DFT results

At the DFT-PBEsol level, the band of the Si-H stretch of SiH bonded to three Si (3 modes per cell) at the reacting site before the step Si-H* + Hf(NEtMe)4 → Si-Hf(NEtMe)3* + HNEtMe on Si(100)-(2×1), with one H on each dimer atom (1.2 nm² cell) shows an intensity-weighted ⟨ν̃_harm⟩ of 2096 1/cm. At the PBEsol at r²SCAN's lattice level, a defect pair of an interstitial H atom and a C dopant on a Si site (H_i–C_Si) in α-quartz SiO2 [P3_221, trigonal] (charge -1, C1 symmetry, local vibrational mode: the 3rd highest of 6, a bend or wag of H across its bond to C) shows a harmonic wavenumber ν̃ of 1395 1/cm.